Al2CuNiPt [P3m1, trigonal], neutral vacant Al site (next to 3 Al, 3 Cu, 2 Ni and 3 Pt), supercell size: 30 atoms, reference: pure elements
functional: DFT (PBEsol)
formation energy: 3.11 eV